| crystal | symmetry | theory | remark | mean altermagnetic spin-splitting energy calculated with the HSE06 hybrid functional [eV] |
|---|---|---|---|---|
| CuAlO(AsO4) | Pnma | a study of an altermagnet's splitting in HSE06 (with r2SCAN+U's k-mesh correction) | from a coarse k-mesh | 0.012 |
| LaCuO3 | R-3c | HSE06 hybrid DFT | - | 0.041 |
| HgMnF$_4$ | I4$_1$md | a study of an altermagnet's splitting in HSE06 (with r2SCAN's k-mesh correction) | from a coarse k-mesh | 0.049 |
| MnAlOsO$_6$ | P$\bar{4}$2$_1$m | a study of an altermagnet's splitting in HSE06 (with r2SCAN's k-mesh correction) | from a coarse k-mesh | 0.058 |
| BiNiO$_2$F | Cm | HSE06 hybrid DFT | - | 0.072 |
| ordered Cs$_{0.5}$Rb$_{0.5}$Cu$_2$F$_6$ | P2$_1$ | a test of r2SCAN+rVV10's magnetic order (no splitting calculated) | not an altermagnet | 0.000 |
| Mn$_4$As$_2$HBr | P$\bar{4}$m2 | HSE06 hybrid DFT | - | 0.458 |
| Fe3VS4 | P63mc | HSE06 hybrid DFT | - | 0.016 |
| ZnV$_4$O$_9$ | P4/n | HSE06 hybrid DFT | - | 0.044 |
| K$_3$TiMn$_2$Sb$_3$Te | Cm | HSE06 hybrid DFT | - | 0.203 |
| NiVO(AsO$_4$) | C2/c | a test of r2SCAN+U's magnetic order (no splitting calculated) | - | 0.000 |
| TiVO4 | C2221 | a test of r2SCAN+U's magnetic order (no splitting calculated) | not an altermagnet | 0.000 |